Simulation summary

We ran r²SCAN-D4/SMD//B3LYP-D4 with no outer waters on the reaction of [Ru(H<sub>2</sub>O)<sub>6</sub>]³⁺ with N<sub>2</sub>H<sub>4</sub> in water to yield [Ru(N<sub>2</sub>H<sub>4</sub>)(H<sub>2</sub>O)<sub>5</sub>]³⁺ and H<sub>2</sub>O (ligand, in any protonation state: hydrazine) (remark: the same calculation in ωB97M-V/SMD missed its lab check; the method's mean absolute error on like measurements is 8.8 log units) and found that its binding constant expressed as log10 K at 25 °C is 15.3.
When the complex formation equilibrium C<sub>2</sub>H<sub>3</sub>N<sub>3</sub> + [Zn(H<sub>2</sub>O)<sub>6</sub>]²⁺ ⇌ [Zn(C<sub>2</sub>H<sub>3</sub>N<sub>3</sub>)(H<sub>2</sub>O)<sub>5</sub>]²⁺ + H<sub>2</sub>O in aqueous medium (ligand, in any protonation state: 1,2,4-triazole) is calculated with ωB97M-V/SMD//B3LYP-D4 with 12 explicit outer waters (remark: this method missed its lab check; the method's mean absolute error on like measurements is 1.8 log units), the binding constant expressed as log10 K at 25 °C is 3.9 and the ΔG°_rxn(25 °C) is -22.3 kJ/mol.
We ran ωB97M-V/C-PCM//B3LYP-D4 with no outer waters on the reaction of [Ga(C<sub>2</sub>H<sub>7</sub>NO)(H<sub>2</sub>O)<sub>4</sub>]³⁺ with C<sub>2</sub>H<sub>7</sub>NO in water to yield [Ga(C<sub>2</sub>H<sub>7</sub>NO)(C<sub>2</sub>H<sub>8</sub>NO)(OH)(H<sub>2</sub>O)<sub>2</sub>]³⁺ and H<sub>2</sub>O (ligand, in any protonation state: ethanolamine) (remark: the same calculation in ωB97M-V/SMD missed its lab check) and found that its binding constant expressed as log10 K at 25 °C is 14.0.
When the reaction of [Zn(H<sub>2</sub>O)<sub>6</sub>]²⁺ with C<sub>2</sub>H<sub>3</sub>O<sub>3</sub>⁻ in water to give [Zn(C<sub>2</sub>H<sub>3</sub>O<sub>3</sub>)(H<sub>2</sub>O)<sub>4</sub>]⁺ and 2 H<sub>2</sub>O (ligand, in any protonation state: glycolate) is calculated with LC-ωPBE-D3(BJ)/SMD//B3LYP-D4 with no outer waters (remark: the same calculation in ωB97M-V/SMD missed its lab check; the method's mean absolute error on like measurements is 8.8 log units), the binding constant expressed as log10 K at 25 °C is 6.1.
When the aqueous equilibrium [Zn(H2O)6]²⁺ + C3H6NO3⁻ ⇌ [Zn(C3H6NO3)(H2O)4]⁺ + 2 H2O (ligand, in any protonation state: L-serinate) is calculated with LC-ωPBE-D3(BJ)/SMD//B3LYP-D4 with no outer waters (remark: the same calculation in ωB97M-V/SMD missed its lab check; the method's mean absolute error on like measurements is 8.8 log units), the binding constant expressed as log10 K at 25 °C is 13.3.
When the reaction [Ga(H<sub>2</sub>O)<sub>6</sub>]³⁺ + C<sub>2</sub>H<sub>4</sub>NO<sub>2</sub>⁻ ⇌ [Ga(C<sub>2</sub>H<sub>4</sub>NO<sub>2</sub>)(H<sub>2</sub>O)<sub>4</sub>]²⁺ + 2 H<sub>2</sub>O in aqueous solution (ligand, in any protonation state: acetohydroxamate) is calculated with LC-ωPBE-D3(BJ)/SMD//B3LYP-D4 with no outer waters (remark: the same calculation in ωB97M-V/SMD missed its lab check; the method's mean absolute error on like measurements is 8.8 log units), the binding constant expressed as log10 K at 25 °C is 27.4.
We ran ωB97M-V/SMD//B3LYP-D4 with 12 explicit outer waters on the reaction of [Ru(NH<sub>3</sub>)<sub>4</sub>(H<sub>2</sub>O)<sub>2</sub>]³⁺ with NH<sub>3</sub> in water to yield [Ru(NH<sub>3</sub>)<sub>5</sub>(H<sub>2</sub>O)]³⁺ and H<sub>2</sub>O (remark: this method missed its lab check; the method's mean absolute error on like measurements is 1.8 log units) and found that its binding constant expressed as log10 K at 25 °C is 5.2 and its ΔG°_rxn(25 °C) is -29.4 kJ/mol.
We ran ωB97M-V/C-PCM//B3LYP-D4 with no outer waters on the aqueous equilibrium [Cu(H2O)4]⁺ + C6H4N3⁻ ⇌ [Cu(C6H4N3)(H2O)] + 3 H2O (ligand, in any protonation state: benzotriazole) (remark: the same calculation in ωB97M-V/SMD missed its lab check) and found that its binding constant expressed as log10 K at 25 °C is 10.8.
We ran LC-ωPBE-D3(BJ)/SMD//B3LYP-D4 with no outer waters on the formation of [Fe(C<sub>2</sub>H<sub>8</sub>N<sub>2</sub>)(H<sub>2</sub>O)<sub>4</sub>]²⁺ from [Fe(H<sub>2</sub>O)<sub>6</sub>]²⁺ and C<sub>2</sub>H<sub>8</sub>N<sub>2</sub> with release of 2 H<sub>2</sub>O in aqueous solution (ligand, in any protonation state: ethylenediamine) (remark: the same calculation in ωB97M-V/SMD missed its lab check; the method's mean absolute error on like measurements is 8.8 log units) and found that its binding constant expressed as log10 K at 25 °C is 12.7.
When the reaction [Ru(H<sub>2</sub>O)<sub>6</sub>]³⁺ + C<sub>3</sub>H<sub>6</sub>NO<sub>2</sub>⁻ ⇌ [Ru(C<sub>3</sub>H<sub>6</sub>NO<sub>2</sub>)(H<sub>2</sub>O)<sub>4</sub>]²⁺ + 2 H<sub>2</sub>O in aqueous solution (ligand, in any protonation state: β-alaninate) is calculated with ωB97M-V/C-PCM//B3LYP-D4 with no outer waters (remark: the same calculation in ωB97M-V/SMD missed its lab check), the binding constant expressed as log10 K at 25 °C is 40.2.
We ran DLPNO-CCSD(T)/CBS//B3LYP-D4 plus ωB97M-V/SMD solvation with no outer waters on BiF(H<sub>2</sub>O)<sub>7</sub>²⁺ + F⁻ = BiF<sub>2</sub>(H<sub>2</sub>O)<sub>5</sub>⁺ + 2 H<sub>2</sub>O (aqueous) (remark: the same calculation in ωB97M-V/SMD missed its lab check; the method's mean absolute error on like measurements is 9.5 log units) and found that its binding constant expressed as log10 K at 25 °C is 22.1.
We ran LC-ωPBE-D3(BJ)/SMD//B3LYP-D4 with no outer waters on the aqueous equilibrium [Bi(H2O)8]³⁺ + C2H4O7P2⁴⁻ ⇌ [Bi(C2H5O7P2)(OH)(H2O)4]⁻ + 3 H2O (ligand, in any protonation state: 1-hydroxyethane-1,1-diphosphonate) (remark: the same calculation in ωB97M-V/SMD missed its lab check; the method's mean absolute error on like measurements is 8.8 log units) and found that its binding constant expressed as log10 K at 25 °C is 46.9.
We ran LC-ωPBE-D3(BJ)/SMD//B3LYP-D4 with no outer waters on aqueous F⁻ association ([ZnF<sub>2</sub>(H<sub>2</sub>O)<sub>4</sub>] + F⁻ = [ZnF<sub>3</sub>(H<sub>2</sub>O)<sub>2</sub>]⁻ + 2 H<sub>2</sub>O) (remark: the same calculation in ωB97M-V/SMD missed its lab check; the method's mean absolute error on like measurements is 8.8 log units) and found that its binding constant expressed as log10 K at 25 °C is 12.2.
When the reaction of [Fe(NH<sub>3</sub>)<sub>2</sub>(H<sub>2</sub>O)<sub>4</sub>]³⁺ with NH<sub>3</sub> in water to yield [Fe(NH<sub>3</sub>)<sub>3</sub>(H<sub>2</sub>O)<sub>3</sub>]³⁺ and H<sub>2</sub>O is calculated with LC-ωPBE-D3(BJ)/SMD//B3LYP-D4 with no outer waters (remark: the same calculation in ωB97M-V/SMD missed its lab check; the method's mean absolute error on like measurements is 8.8 log units), the binding constant expressed as log10 K at 25 °C is 7.3.
When the formation of [La(NH<sub>3</sub>)(H<sub>2</sub>O)<sub>7</sub>]³⁺ from [La(H<sub>2</sub>O)<sub>9</sub>]³⁺ and NH<sub>3</sub> in aqueous solution with release of 2 H<sub>2</sub>O is calculated with ωB97M-V/SMD//B3LYP-D4 with no outer waters (remark: this method missed its lab check; the method's mean absolute error on like measurements is 8.1 log units), the binding constant expressed as log10 K at 25 °C is -0.4 and the ΔG°_rxn(25 °C) is 2.0 kJ/mol.
We ran ωB97M-V/SMD//B3LYP-D4 with no outer waters on the aqueous equilibrium [Cu(SO4)(H2O)5] + SO4²⁻ ⇌ [Cu(SO4)2(H2O)4]²⁻ + H2O (ligand, in any protonation state: sulfate) (remark: this method missed its lab check; the method's mean absolute error on like measurements is 8.1 log units) and found that its binding constant expressed as log10 K at 25 °C is 8.2 and its ΔG°_rxn(25 °C) is -47.0 kJ/mol.